Computed values

Within HSE06 + SOC, hole carriers in trigonal CdZn₃O₄ (P3m1) is found to have a Seebeck coefficient at 900 K and a carrier concentration of 1e+18 cm⁻³ of 776 μV/K, a Seebeck coefficient at 900 K and a carrier concentration of 1e+19 cm⁻³ of 578 μV/K, a Seebeck coefficient at 900 K and a carrier concentration of 1e+20 cm⁻³ of 380 μV/K and a Seebeck coefficient at 900 K and a carrier concentration of 1e+21 cm⁻³ of 189 μV/K.
Within r²SCAN + SOC, hole carriers in orthorhombic Ba₃CaO₄ (Amm2) is found to have a Seebeck coefficient at 900 K and a carrier concentration of 1e+18 cm⁻³ of 811 μV/K, a Seebeck coefficient at 900 K and a carrier concentration of 1e+19 cm⁻³ of 613 μV/K, a Seebeck coefficient at 900 K and a carrier concentration of 1e+20 cm⁻³ of 415 μV/K and a Seebeck coefficient at 900 K and a carrier concentration of 1e+21 cm⁻³ of 226 μV/K.
Within r²SCAN + SOC, n-type conduction in orthorhombic NbRhSi (Pnma) (remark: The undoped crystal's own electrons and holes change the coefficient by 10 μV/K or more up to 10²¹ per cm³ at 300 K, up to 10²¹ at 600 K and up to 10²¹ at 900 K, and the second set's often at heavier doping and lower temperature too. Those values, of which some even have their sign reversed, hang on the overlap, and on giving electrons and holes the same relaxation time. HSE06 gives these bands no gap) is found to have a Seebeck coefficient at 900 K and a carrier concentration of 1e+18 cm⁻³ of 6 μV/K, a Seebeck coefficient at 900 K and a carrier concentration of 1e+19 cm⁻³ of 6 μV/K, a Seebeck coefficient at 900 K and a carrier concentration of 1e+20 cm⁻³ of 4 μV/K and a Seebeck coefficient at 900 K and a carrier concentration of 1e+21 cm⁻³ of -11 μV/K.
Within r²SCAN + SOC, n-type conduction in cubic Sc₃SnB (Pm3̄m) (remark: The undoped crystal's own electrons and holes change the coefficient by 10 μV/K or more up to 10²¹ per cm³ at 300 K, up to 10²¹ at 600 K and up to 10²¹ at 900 K, and the second set's often at heavier doping and lower temperature too. Those values, of which some even have their sign reversed, hang on the overlap, and on giving electrons and holes the same relaxation time. r2SCAN can close a real gap. HSE06 gives these bands no gap) is found to have a Seebeck coefficient at 900 K and a carrier concentration of 1e+18 cm⁻³ of 35 μV/K, a Seebeck coefficient at 900 K and a carrier concentration of 1e+19 cm⁻³ of 34 μV/K, a Seebeck coefficient at 900 K and a carrier concentration of 1e+20 cm⁻³ of 31 μV/K and a Seebeck coefficient at 900 K and a carrier concentration of 1e+21 cm⁻³ of -8 μV/K.
Within r²SCAN + SOC, holes in BaPdSi (P213) (remark: The undoped crystal's own electrons and holes change the coefficient by 10 μV/K or more up to 10²¹ per cm³ at 300 K, up to 10²¹ at 600 K and up to 10²¹ at 900 K, and the second set's often at heavier doping and lower temperature too. Those values hang on the overlap, and on giving electrons and holes the same relaxation time. HSE06 gives these bands no gap) is found to have a Seebeck coefficient at 900 K and a carrier concentration of 1e+18 cm⁻³ of 24 μV/K, a Seebeck coefficient at 900 K and a carrier concentration of 1e+19 cm⁻³ of 24 μV/K, a Seebeck coefficient at 900 K and a carrier concentration of 1e+20 cm⁻³ of 25 μV/K and a Seebeck coefficient at 900 K and a carrier concentration of 1e+21 cm⁻³ of 29 μV/K.
Within r²SCAN + SOC, holes in Ba3In(BO3)3 (R-3) (remark: The holes are so heavy that they may hop rather than move in bands, which the calculation assumes) is found to have a Seebeck coefficient at 900 K and a carrier concentration of 1e+18 cm⁻³ of 845 μV/K, a Seebeck coefficient at 900 K and a carrier concentration of 1e+19 cm⁻³ of 647 μV/K, a Seebeck coefficient at 900 K and a carrier concentration of 1e+20 cm⁻³ of 448 μV/K and a Seebeck coefficient at 900 K and a carrier concentration of 1e+21 cm⁻³ of 247 μV/K.
Electrons in Mg2GeO4 (Pnma) was studied in HSE06 + SOC, where its Seebeck coefficient at 900 K and a carrier concentration of 1e+18 cm⁻³ equals -518 μV/K, its Seebeck coefficient at 900 K and a carrier concentration of 1e+19 cm⁻³ equals -322 μV/K and its Seebeck coefficient at 900 K and a carrier concentration of 1e+20 cm⁻³ equals -145 μV/K.
Holes in Sb2Se2S (R-3m) was studied in HSE06 + SOC, where its Seebeck coefficient at 900 K and a carrier concentration of 1e+18 cm⁻³ equals 35 μV/K, its Seebeck coefficient at 900 K and a carrier concentration of 1e+19 cm⁻³ equals 246 μV/K, its Seebeck coefficient at 900 K and a carrier concentration of 1e+20 cm⁻³ equals 221 μV/K and its Seebeck coefficient at 900 K and a carrier concentration of 1e+21 cm⁻³ equals 104 μV/K.